The Si_Hf–Lu_Hf center in monoclinic HfO2 (P21/c) (charge 0, spin 1/2, about C1 symmetry, nucleus: O with 3 Hf at 2.05 to 2.12 Å, 2.72 Å from the atom with the most spin) was studied in r2SCAN on HSE06 geometries (remark: a lower, rearranged state exists; in a test radical the isotropic part was over 25% off the all-electron value), where its isotropic hyperfine parameter a for ¹⁷O equals -4.55 MHz and its anisotropic ¹⁷O hyperfine coupling constant b (A∥ = a + 2b) equals -3.33 MHz.

The Zr_Al–F_O center in sapphire (Al2O3) (charge +1, spin 1/2, about C1 symmetry, nucleus: O with 4 Al at 1.89 to 2.02 Å, 3.04 Å from the atom with the most spin) was studied in DD-PBE0 on HSE06 geometries, where its isotropic hyperfine parameter a for ¹⁷O equals -11.2 MHz, its anisotropic ¹⁷O hyperfine coupling constant b (A∥ = a + 2b) equals -1.30 MHz, its ¹⁷O CQ equals 2.52 MHz and its Voronoi spin population of the atom equals 0.011 electrons.